First-principles data

We ran ωB97M-V/SMD//B3LYP-D4 on the breaking of the silicon–silicon bond in Si(SiH3)(SnH3)(OH)-SiH3 (a molecular model of SiGeSn) by the OH⁻ ion in water (associative pathway, 3 additional explicit waters, etchant concentration 1 mol/L) (remark: this method missed its lab check; the change with temperature is unreliable) and found that its ΔG‡(80 °C, largest rise from reactants or any earlier minimum) is 51.0 kJ mol⁻¹ and its log₁₀(k_TST/s⁻¹) per bond (80 °C, [etchant] = 1 M) is 5.3.

When Ge–O bond scission by HCl in water for Ge(GeH3)3–OH (a cluster model of Ge) (3 extra explicit H2O, [preassociated etchant] = 1 M, direct route, no adduct) is calculated with ωB97M-V/SMD//B3LYP-D4 (remark: this method missed its lab check; the change with temperature is unreliable), the effective activation Gibbs energy at 80 °C (maximum rise above the lowest preceding minimum, reactants and off-path minima included) is 38.8 kJ mol⁻¹ and the log10 of the pseudo-first-order Eyring rate constant per bond in s⁻¹ at 80 °C and 1 mol/L preassociated etchant is 7.1.

When the aqueous SiH(NH2)2-NHSiH3 + HF2⁻ reaction (Si–N cleavage, cluster model of hydrogen-rich nitride or polysilazane) (associative pathway, 3 additional explicit waters, etchant concentration 1 mol/L) is calculated with ωB97M-V/SMD//B3LYP-D4 (remark: this method missed its lab check; the change with temperature is unreliable; probably overstates the barrier, as another protonated group would leave first; ωB97M-V's Si-N barriers are far below those from measured etch rates), the ΔG‡(80 °C, largest rise from reactants or any earlier minimum) is 68.0 kJ mol⁻¹ and the log₁₀(k_TST/s⁻¹) per bond (80 °C, [etchant] = 1 M) is 2.8.

When aqueous-phase Si–O bond scission by HF + H3O⁺ in the SiO2 model cluster SiF3-OSi(OSiH3)3 (1 M pre-complexed etchant, +3 explicit H2O, associative route) is calculated with ωB97M-V/SMD//B3LYP-D4 (remark: this method missed its lab check; the change with temperature is unreliable), the ΔG‡(80 °C, largest rise from reactants or any earlier minimum) is 58.7 kJ mol⁻¹ and the log10 of the pseudo-first-order Eyring rate constant per bond in s⁻¹ at 80 °C and 1 mol/L preassociated etchant is 4.2.

We ran ωB97M-V/SMD//B3LYP-D4 on aqueous acid attack by H3O⁺ on cluster-modeled SiCN (Si(NH2)3-NHSi(CH3)3) with hydrolytic Si-N bond rupture (associative pathway, 3 additional explicit waters, etchant concentration 1 mol/L) (remark: this method missed its lab check; the change with temperature is unreliable; probably overstates the barrier, as another protonated group would leave first; ωB97M-V's Si-N barriers are far below those from measured etch rates) and found that its ΔG‡(80 °C, largest rise from reactants or any earlier minimum) is 58.8 kJ mol⁻¹, its log₁₀(k_TST/s⁻¹) per bond (80 °C, [etchant] = 1 M) is 4.2, its ΔG‡(160 °C, largest rise from reactants or any earlier minimum) is 61.1 kJ mol⁻¹ and its log₁₀(k_TST/s⁻¹) per bond (160 °C, [etchant] = 1 M) is 5.6.

We ran ωB97M-V/SMD//B3LYP-D4 on the breaking of the Ga-N bond in a cluster model of GaN, Ga(OH)2(H2O)-NHGa(OH)2(H2O), on reaction with H3PO4 in the aqueous phase (3 extra explicit H2O, [etchant] = 1 M, incoming ligand coordinates to the metal first) (remark: this method missed its lab check; the change with temperature is unreliable; the metal has fewer neighbors than in many solids, so may react far more easily than its film; the metal may hold too few waters; ωB97M-V's barriers on metals are below measured ones; forms with a further bridge, which can be much lower, were left out) and found that its ΔG‡(80 °C, largest rise from reactants or any earlier minimum) is 69.3 kJ mol⁻¹, its log₁₀(k_TST/s⁻¹) per bond (80 °C, [etchant] = 1 M) is 2.6, its ΔG‡(160 °C, largest rise from reactants or any earlier minimum) is 69.3 kJ mol⁻¹ and its log₁₀(k_TST/s⁻¹) per bond (160 °C, [etchant] = 1 M) is 4.6.

When the aqueous cleavage of the Hf-N bond of Hf(OH)3-NHHf(OH)3 (a cluster model of the oxidised surface of a nitride of Hf) by acid hydrolysis with H3O⁺ (3 further explicit waters, etchant at 1 mol/L, hydrolysis) is calculated with ωB97M-V/SMD//B3LYP-D4 (remark: this method missed its lab check; the change with temperature is unreliable; rough, as its top isn't a saddle; the metal has fewer neighbors than in many solids, so may react far more easily than its film; the metal may hold too few waters; ωB97M-V's barriers on metals are below measured ones; forms with a further bridge, which can be much lower, were left out), the ΔG‡(80 °C, largest rise from reactants or any earlier minimum) is 60.5 kJ mol⁻¹, the log₁₀(k_TST/s⁻¹) per bond (80 °C, [etchant] = 1 M) is 3.9, the ΔG‡(160 °C, largest rise from reactants or any earlier minimum) is 60.2 kJ mol⁻¹ and the log₁₀(k_TST/s⁻¹) per bond (160 °C, [etchant] = 1 M) is 5.7.

We ran ωB97M-V/SMD//B3LYP-D4 on the reaction of HF2⁻(aq) with the low-k SiOCH model cluster Si(OH)2F-CH3 that cleaves the Si–C bond (3 extra explicit H2O, [etchant] = 1 M, direct route, no adduct) (remark: this method missed its lab check; the change with temperature is unreliable) and found that its ΔG‡(80 °C, largest rise from reactants or any earlier minimum) is 153.4 kJ mol⁻¹ and its log₁₀(k_TST/s⁻¹) per bond (80 °C, [etchant] = 1 M) is -9.8.